According to GGA-PBEsol, a neutral Nb interstitial in Ta2Nb3C4 (space group C2/m) (27-atom cell) has a density of states within about 0.4 eV of the Fermi level of 0.393 states/eV per atom.

According to GGA-PBEsol, tetragonal Cr8V(100) surface (space group I4/mmm, no. 139) (17.0 Å film) (remark: doubtful: a missing or small moment may come from starting with too little spin, or none) has a surface energy of 4.1 J/m².

According to PET-OMat-S (machine-learned potential), orthorhombic Sn4Cu6Pd5Co (space group Fmmm, no. 69) has a bulk modulus of 124 GPa.

At the vdW-DF2 level, neutral Fe on the Co site in tetragonal CoFeTi2Sb2 (space group I-42d, no. 122) (24-atom cell, from the pure elements) (remark: doubtful: it includes the strain energy of another functional's geometry) shows a formation energy of 1.0 eV.

According to GGA-PBEsol, Hg on the Al site in cubic Sr2AlNbO6 (strontium aluminum niobate) (space group Fm-3m, no. 225) (1 in 4) (remark: doubtful) has a net spin moment of the cell of 1 μB and a largest spin moment on one atom of 0.265 μB.

At the AM05 level, monoclinic SnTlTi (space group P21/m, no. 11) shows a density of states within about 0.4 eV of the Fermi level of 0.598 states/eV per atom.

According to r²SCAN, triclinic Pd2Ca5 (space group P-1, no. 2) has a density of states within about 0.4 eV of the Fermi level of 0.572 states/eV per atom.

At the r²SCAN level, neutral In on the Zn site (site 2 of 2) in tetragonal InZn2Rh4Mg (space group P4/mmm, no. 123) (32-atom cell, from the pure elements) shows a formation energy of -0.3 eV.

According to r²SCAN+SOC, the (100) surface of PdCuIn4 (space group I422) (9.9 Å film) (remark: doubtful: it includes the strain energy of another functional's geometry) has a surface energy of 0.8 J/m².

At the r²SCAN+rVV10 level, tetragonal CuFe2Hf3 (space group P4/mmm, no. 123) shows a formation energy of -0.1 eV per atom.

According to r²SCAN, tetragonal Rh2LaSi2 (space group I4/mmm, no. 139) has a volume of 18 Å³ per atom.

According to HSE, orthorhombic Pd3Se(110) surface (space group Cmcm, no. 63) (13.6 Å film) has a computed band gap of 0.0 eV.